Simulation summary

Compound & Space group & Theory & Mean phonon frequency [cm-1] & Debye temperature of the mean phonon frequency [K] & Widest phonon gap [cm-1] & Zero point energy [meV/atom] & Isochoric specific heat at 298 K [J/(g K)] \\
\hline
Ag$_{3}$F$_{4}$ & P6$_{3}$/m, No. 176 & r²SCAN & 150 & 289 & 10 & 28.0 & 0.412 \\